First-principles data

| Formula | System | Theory | Remark | Result |
|---|---|---|---|---|
| clean W(110) | dicarbonyl(methylcyclopentadienyl)(nitrosyl)molybdenum adsorbed on a full inhibitor layer of butanethiol (bound by BuSH → C4H9S* + ½ H2; 6.1 per nm²), less one molecule per cell,, 1.48 nm² cell, gas at 10 Pa | transition-state theory on optB88-vdW//r2SCAN+rVV10 | not checked against measurements; it binds more strongly between the inhibitors; the reference layer relaxed to a lower form; with estimated vibrations | log10(θ) at adsorption-desorption equilibrium for the intact molecule, 250 °C, reactions ignored -6.7 |
| (2×1)-reconstructed Si(100) with each dimer capped by one NH2 and one H (NH2 groups all on the same side of the row) | reaction Si-H* + MoOCl4 → Si-MoOCl3* + HCl, 1.18 nm² cell | r2SCAN+rVV10 | this method missed its lab check on barriers | energy of the transition state with respect to the separated reactants -0.44 eV |
| clean Ru(0001) | reaction CoCp2 → C10H9Co* + H* (by C-H scission; CoCp2 = bis(cyclopentadienyl)cobalt) at a full inhibitor layer of (dimethylamino)trimethylsilane (bound by SiMe3(NMe2) → SiC5H14N* + ½ H2; 1.9 per nm²), 1.57 nm² cell, gas at 10 Pa | transition-state theory on rev-vdW-DF2//r2SCAN+rVV10 | not checked against measurements; an unconfirmed saddle; assumes that the H is carried off; its electronic state is in doubt; the inhibitors move aside, over an unknown barrier; with estimated vibrations | base-10 logarithm of the per-site net rate in s⁻¹ at 150 °C, assuming no competing reactions -0.6; base-10 logarithm of the per-site net rate in s⁻¹ at 250 °C, assuming no competing reactions -0.7; base-10 logarithm of the per-site net rate in s⁻¹ at 350 °C, assuming no competing reactions -0.7 |
| pristine TiN(100) | reaction [C4H9S]* + RuCpEt(CO)2 → [C4H9S]Ru(C5H5)Et(CO)* + CO (RuCpEt(CO)2 = dicarbonyl(cyclopentadienyl)(ethyl)ruthenium) at a full inhibitor layer of butanethiol (bound by BuSH → C4H9S* + ½ H2; 5.6 per nm²), less one molecule per cell,, 1.78 nm² cell, gas at 10 Pa | transition-state theory on r2SCAN+rVV10 | not checked against measurements; a higher saddle may lie on the way; from a constrained structure, not a true saddle; its electronic state is in doubt; other bonds change too; the reference layer relaxed to a lower form; with estimated vibrations | base-10 logarithm of the per-site net rate in s⁻¹ at 150 °C, assuming no competing reactions -35.9; base-10 logarithm of the per-site net rate in s⁻¹ at 250 °C, assuming no competing reactions -29.4; base-10 logarithm of the per-site net rate in s⁻¹ at 350 °C, assuming no competing reactions -25.0 |
| a-HfO2 surface covered with fluorine at 6.7 atoms/nm² | reaction F* + HfCl4 → Cl* + HfFCl3, 1.19 nm² cell | rev-vdW-DF2//r2SCAN+rVV10 | r2SCAN+rVV10 missed its lab check on barriers; one patch of a glass that a learned potential made; the saddle may be that of another motion; the slab has a lower form | energy of the transition state with respect to the separated reactants -0.83 eV |
| Mo(PhEt)2-exposed amorphous SiO2 (4.1 OH·nm⁻²) carrying O-Mo(PhEt)(PhEt·H)* from reaction with O-H* | reaction Mo(PhEt)(PhEt·H)* + H2 → MoH(PhEt)(PhEt·H)* + H* (with that H on an atom that held the fragment, and then MoC16H22 leaves to the gas), 1.45 nm² cell | HSE06-D3(BJ)//r2SCAN+rVV10 | not checked against measurements; one patch of a glass that a learned potential made; the precursor's own reaction is doubtful; the slab has a lower form | reaction energy from the separated reactants to the adsorbed products -0.29 eV; ΔEr for non-interacting reactants going to non-interacting products 1.21 eV; energy cost of desorbing the volatile by-product 1.50 eV |
| clean Cu(111) | reaction [C6H6N]* + SiH3(NSi2H6) → NSi2H6* + [C6H6N]SiH3 at a full inhibitor layer of aniline (bound by aniline → C6H6N* + ½ H2; 5.4 per nm²), less one molecule per cell,, 1.48 nm² cell | rev-vdW-DF2//r2SCAN+rVV10 | not checked against measurements; a higher saddle may lie on the way; the top may be a constrained point on the way into the layer | energy of the transition state with respect to the separated reactants 1.97 eV |
| Mo(110) with a (2×1) overlayer of 0.5 ML O in threefold hollow sites | HfCl4 adsorbed on a full inhibitor layer of aniline (bound by aniline → C6H6N* + ½ H2; 3.9 per nm²), less one molecule per cell,, 1.82 nm² cell | transition-state theory on rev-vdW-DF2//r2SCAN+rVV10 | not checked against measurements; it binds more strongly between the inhibitors; rates may be too high at low temperature; with estimated vibrations | Ea(molecular desorption, 250 °C) in the Arrhenius rate law 0.42 eV; log10 of the molecular desorption rate constant in s⁻¹ at 150 °C 11.5; log10 of the molecular desorption rate constant in s⁻¹ at 250 °C 12.4; log10 of the molecular desorption rate constant in s⁻¹ at 350 °C 13.1 |
| amorphous Al2O3 with 7.2 OH/nm² | reaction O-[C4H12NSi]* + MoCl5 → O-MoCl4* + [C4H12NSi]Cl at a full inhibitor layer of bis(dimethylamino)dimethylsilane (bound by SiMe2(NMe2)2 + H* → SiC4H12N* + C2H7N; 1.8 per nm²), 1.11 nm² cell, gas at 10 Pa | transition-state theory on rev-vdW-DF2//r2SCAN+rVV10 | not checked against measurements; an unconfirmed saddle; one patch of a glass that a learned potential made; other bonds change too; the slab has a lower form; with estimated vibrations | log10 of the surface reaction rate constant relative to the adsorbed state, k in s⁻¹, T = 400 °C 3.6 |
| β-Si3N4(0001) with 6.0 OH and 6.0 NH per nm², carrying the product of O-H* + Ru(acac)2(CO)2 → O-Ru(acac)(CO)2* + Hacac | H2 adsorbed, 1.50 nm² cell | rev-vdW-DF2//r2SCAN+rVV10 | not checked against measurements; the precursor's own reaction is doubtful; the slab has a lower form | energy change on adsorption of the intact molecule (negative if bound) -0.33 eV |